Simulation summary

formula & symmetry & system & functional & remark & result \\
\hline
Ba2NiPtRu2Ge4 & P-4m2 & - & r²SCAN & - & density of states within about 0.2 eV of the Fermi level 0.311 states/eV per atom \\
Ba$_3$Ga$_2$Ge$_2$ & Immm & +1.2% biaxial strain in the (001) plane & PBEsol & - & density of states within about 0.2 eV of the Fermi level 0.419 states/eV per atom; energy relative to the unstrained cell 1.935 meV/atom; mean in-plane stress, positive in tension 0.874 GPa \\
Mg$_2$YAsO$_6$ & R3 & R3 order with 46% unlike pairs & mBEEF & - & energy relative to the R3 order with 100% unlike pairs -12.33 meV/atom \\
Nb$_3$Mo$_{13}$ & Amm2 & - & r2SCAN+SOC & doubtful: it includes the strain energy of another functional's geometry & energy of formation -0.1 eV per atom \\
C51H33Cl3O4S4 & P1 & at 2 GPa & r2SCAN+D3(BJ) & doubtful: the cell isn't fully relaxed & hole mass (harmonic mean over directions) 3.827 m_e \\
CdZn2O3 & P3m1 & +0.75% biaxial strain in the (10-10) plane & HSE06 & - & calculated band gap 1.1 eV \\
niobium disulfide & R$\bar{3}$m & -1.2% biaxial strain in the (0001) plane & rev-vdW-DF2 & - & density of states within about 0.2 eV of the Fermi level 0.592 states/eV per atom; mean Fermi velocity 4.370 10⁵ m/s \\
FeCo$_3$Pt & P2$_1$/m & +1.5% biaxial strain in the (001) plane, other dimensions held & PBEsol & - & density of states within about 0.2 eV of the Fermi level 0.942 states/eV per atom; spin polarisation near the Fermi level -61.62 %; largest spin moment on one atom 2.743 μB; energy relative to the unstrained cell 7.957 meV/atom; mean in-plane stress, positive in tension 7.106 GPa \\